Calculated properties

InCu7O4 in C2/m, +1.5% biaxial strain in the (001) plane by PBEsol → a 6.377 Å, lattice constant b 6.000 Å, unit cell dimension c 8.899 Å, crystallographic density D_x 6.190 g/cm³, mean nearest-neighbour distance 1.878 Å, shortest Cu–X distance (X in the first shell) 1.814 Å
ReVS4 in No. 164 by LDA → density of states within about 0.4 eV of the Fermi energy 0.774 states/eV per atom, maximum local spin moment 0.000 μ_B
TiNbGe2Si2 in No. 22 by PBEsol → average volume per atom 14.9 Å^3/atom
W2Mo in No. 164, -0.75% biaxial strain in the (0001) plane by PET-MAD-S 1.6 (machine-learned potential) → strain energy 2.181 meV per atom, average in-plane normal stress (+ tensile, − compressive) -2.948 GPa
CaSi2 (calcium disilicide) in No. 62 by PBEsol (remark: doubtful: the gap is so narrow that the bands may be crossed or inverted) → calculated minimum vertical band gap 0.444 eV
HfZrGe2O8 in No. 82, +1% biaxial strain in the (001) plane by HSE06@PBE → calculated minimum vertical band gap 5.842 eV
BaAl2TiO6 in No. 123 by PBE → average volume per atom 10.6 Å^3/atom
TiTaO4 in No. 115 by PBEsol → net spin moment 0.15 μB per atom
Sc3TiO6 in No. 189 by SevenNet-l3i5 (machine-learned potential) → elastic stiffness coefficient c44 28.99 GPa, Hill-averaged Poisson ratio 0.356, longitudinal sound speed in the polycrystalline material 6.959 km/s, transverse wave speed c_T in a polycrystalline solid 3.287 km/s, Debye temperature (elastic) 453.3 K
WSSe in No. 164, -1% biaxial strain in the (0001) plane by PET-MAD-S 1.6+D3(BJ) (machine-learned potential) → strain energy 3.312 meV per atom, average in-plane normal stress (+ tensile, − compressive) -2.776 GPa
LiCa2LaTi4O12 in No. 139, on the lattice of LiSr2LaTi4O12 by LDA → mean nearest-neighbour distance 2.068 Å, average Ca-site bond length (12 nearest neighbors) 2.709 Å
TaN (tantalum nitride) in No. 109, +2% biaxial strain in the (001) plane, other dimensions held by AM05 → calculated band-gap energy 0.61 eV [experiment: unstrained TaN (ε, hexagonal B35): band gap 0 eV (a metal, no gap)]
GaAlN2 in No. 31, +3% biaxial strain in the (100) plane, other dimensions held by GLLB-SC → harmonic mean of the directional hole effective masses 0.639 mₑ
CuInAsCl in No. 160 by r2SCAN+D3(BJ) (remark: doubtful) → density of states within about 0.2 eV of the Fermi energy 0.452 states/eV per atom
Ta2VNb3C6 in No. 12, +0.75% biaxial strain in the (100) plane by r2SCAN → a 13.65 Å, lattice constant b 3.159 Å, unit cell dimension c 6.310 Å, crystallographic density D_x 9.580 g/cm³, mean nearest-neighbour distance 2.184 Å, shortest V–X distance (X in the first shell) 2.191 Å
In3Ga3NAs5 in No. 6, -1.6% uniaxial strain along [001] by PBEsol → maximum first-shell bond length around nitrogen 2.299 Å, mean ε_trans 0.365 %